Calculated properties

When Y4C3 [I-43d] is calculated with HSE06 hybrid DFT, the calculated Eg^dir is 1.161 eV.
When PtSSe [P3m1] is calculated with r2SCAN+D3(BJ), the calculated bandgap is 0.21 eV.